Calculated properties

We ran r2SCAN+rVV10 on LiFeP (#129) and found that its D_calc is 3.76 g cm⁻³, its E_hull (compound itself excluded from the hull) is -13 meV atom⁻¹, its cohesive energy is 3.95 eV per atom and its density of states at the Fermi level is 0.11 per eV per atom.

When CaAu4Cd2 (#139) is calculated with r2SCAN, the D_calc is 12.30 g cm⁻³, the E_hull (compound itself excluded from the hull) is -21 meV atom⁻¹, the cohesive energy is 3.05 eV per atom and the density of states at the Fermi level is 0.27 per eV per atom.

We ran r2SCAN on hexagonal GdInO3 and found that its D_calc is 7.38 g cm⁻³, its E_hull (compound itself excluded from the hull) is -5 meV atom⁻¹ and its cohesive energy is 5.77 eV per atom.

When Ca12MgZn5 (#71) is calculated with r2SCAN, the D_calc is 2.40 g cm⁻³, the E_hull (compound itself excluded from the hull) is 14 meV atom⁻¹, the cohesive energy is 2.04 eV per atom and the density of states at the Fermi level is 0.98 per eV per atom.

When AgRhS2 (#166) is calculated with r2SCAN+rVV10, the D_calc is 5.99 g cm⁻³, the E_hull (compound itself excluded from the hull) is -5 meV atom⁻¹ and the cohesive energy is 4.24 eV per atom.

When Zr3Fe4Ge4 (#71) is calculated with r2SCAN, the D_calc is 7.58 g cm⁻³, the E_hull (compound itself excluded from the hull) is 36 meV atom⁻¹, the cohesive energy is 5.14 eV per atom and the density of states at the Fermi level is 0.49 per eV per atom.

When Cs4HfO4 (#14) is calculated with r2SCAN, the D_calc is 5.39 g cm⁻³, the E_hull (compound itself excluded from the hull) is -55 meV atom⁻¹ and the cohesive energy is 4.50 eV per atom.

When Zr2Co2Zn (#71) is calculated with r2SCAN, the D_calc is 7.67 g cm⁻³, the E_hull (compound itself excluded from the hull) is 40 meV atom⁻¹, the cohesive energy is 4.74 eV per atom and the density of states at the Fermi level is 0.58 per eV per atom.

When La3IrO7 (#63) is calculated with r2SCAN, the D_calc is 7.50 g cm⁻³, the E_hull (compound itself excluded from the hull) is -3 meV atom⁻¹ and the cohesive energy is 6.39 eV per atom.

When Tc2Si (#139) is calculated with r2SCAN, the D_calc is 9.41 g cm⁻³, the E_hull (compound itself excluded from the hull) is -46 meV atom⁻¹, the cohesive energy is 6.15 eV per atom and the density of states at the Fermi level is 0.46 per eV per atom.

When V6AlGe (P4/mmm) is calculated with r2SCAN, the D_calc is 6.05 g cm⁻³, the E_hull (compound itself excluded from the hull) is 59 meV atom⁻¹, the cohesive energy is 4.71 eV per atom and the density of states at the Fermi level is 0.70 per eV per atom.

We ran r2SCAN on LaNi4Rh (#65) and found that its D_calc is 8.99 g cm⁻³, its E_hull (compound itself excluded from the hull) is 6 meV atom⁻¹, its cohesive energy is 4.94 eV per atom and its density of states at the Fermi level is 0.76 per eV per atom.

We ran r2SCAN on Ti3Cu4Ga4 (Immm) and found that its D_calc is 7.21 g cm⁻³, its E_hull (compound itself excluded from the hull) is 23 meV atom⁻¹, its cohesive energy is 4.06 eV per atom and its density of states at the Fermi level is 0.45 per eV per atom.

When Sr3Ir4Ga4 (I-43m) is calculated with r2SCAN, the D_calc is 9.35 g cm⁻³, the E_hull (compound itself excluded from the hull) is 6 meV atom⁻¹, the cohesive energy is 4.74 eV per atom and the density of states at the Fermi level is 0.50 per eV per atom.

When MgAg2Au3 (Cmmm) is calculated with r2SCAN, the D_calc is 13.27 g cm⁻³, the E_hull (compound itself excluded from the hull) is 14 meV atom⁻¹, the cohesive energy is 3.22 eV per atom and the density of states at the Fermi level is 0.28 per eV per atom.

In experiments on Cs2Se (phase not stated), the density is 4.39 g/cm³ (pycnometric). When anti-PbCl2-type Cs2Se is calculated with vdW-DF-cx, the D_calc is 4.51 g cm⁻³ and the E_hull (compound itself excluded from the hull) is -159 meV atom⁻¹.